tetragonal O3W [P4/ncc]; PBE; calculated largest energy gap near the Fermi level 1.016 eV; calculated energy gap between occupied and unoccupied states 1.016 eV; vs experiment: O3W (phase not stated): band gap = 2.7 eV (indirect, approximate)
Ge5N8Si [R-3m]; HSE06@PBE; calculated largest energy gap near the Fermi level 3.253 eV; calculated energy gap between occupied and unoccupied states 3.253 eV